Computed values

the reaction Ru(Me-amd)(CO)* → Ru(Me-amd)* + CO* on Ru/Si-terminated CsCl-type RuSi(110), Me-amd: N,N'-dimethylacetamidinate by RPBE//rev-vdW-DF2 -> activation energy from the adsorbed reactant 1.06 eV
the reaction TaCpN(CO)* → TaCpN* + CO* on N-terminated ε-TaN(10-11) by r2SCAN+rVV10//rev-vdW-DF2 (remark: the same calculation in rev-vdW-DF2 missed its lab check) -> activation energy from the adsorbed reactant 0.68 eV
dissociation of adsorbed CH3C(CH2)CH3 into adsorbed CH3C(CH2)CH2 and H on the Al/Ni-terminated NiAl(110) surface by RPBE//rev-vdW-DF2 (remark: the reactant is unbound in this method, so this means little) -> activation energy from the adsorbed reactant 1.16 eV
the reaction acac* → CH3C(O)CHC(CH2)O* + H* on Al/Co-terminated CoAl(110), acac: acetylacetonate by RPBE//rev-vdW-DF2 -> activation energy from the adsorbed reactant 0.73 eV
the reaction CC(CF3)O* → CF3CO* + C* on Rh(211) by r2SCAN+rVV10//rev-vdW-DF2 (remark: the same calculation in rev-vdW-DF2 missed its lab check; the slab's lower magnetic state isn't used) -> activation energy from the adsorbed reactant 1.23 eV
CHNH2* → CNH2* + H* on Co(0001) by optB88-vdW//rev-vdW-DF2 (remark: the same calculation in rev-vdW-DF2 missed its lab check; the program warned about an electronic state) -> activation energy from the adsorbed reactant 0.13 eV
scission of surface-bound Ir(PF3)3 into surface-bound Ir(PF3)2 and PF3 on the Al/Ir termination of IrAl(110) by RPBE//rev-vdW-DF2 (remark: a lower path, on which other bonds change too, may exist) -> activation energy from the adsorbed reactant 0.63 eV
MoOBr4* → MoOBr3* + Br* on the Si-terminated tetragonal MoSi2(112) surface by r2SCAN+rVV10//rev-vdW-DF2 (remark: the same calculation in rev-vdW-DF2 missed its lab check; the surface itself rearranges; further bonds break past the saddle) -> activation energy from the adsorbed reactant 0.15 eV
scission of surface-bound AlH(CH3)2I into surface-bound AlH(CH3)I and CH3 on the Al termination of θ-CuAl2(001) by optB88-vdW//rev-vdW-DF2 (remark: the same calculation in rev-vdW-DF2 missed its lab check) -> activation energy from the adsorbed reactant 0.70 eV
elementary step MoNCl3* → MoCl3* + N* over Mo/N-terminated β-Mo2N(001) by rev-vdW-DF2 (remark: this method missed its lab check; a lower path, on which other bonds change too, may exist; a much lower path may exist) -> activation energy from the adsorbed reactant 1.72 eV
the reaction SiH3F* → SiH3* + F* on Ni-terminated δ-Ni2Si(100) (axes b < a < c) by r2SCAN+rVV10//rev-vdW-DF2 (remark: the same calculation in rev-vdW-DF2 missed its lab check; it probably has a faster way to split; only an estimate, as no saddle converged) -> activation energy from the adsorbed reactant 0.88 eV, saddle-point energy with respect to the gaseous reactant -1.25 eV
H2(a) → 2 H(a) over Ir(111) predosed with F to 7.8 atoms/nm², 1.03 nm² cell by r2SCAN+rVV10//rev-vdW-DF2 (remark: the same calculation in rev-vdW-DF2 missed its lab check on clean surfaces' barriers; an adsorbed state may be short-lived) -> activation energy from the adsorbed reactant 0.06 eV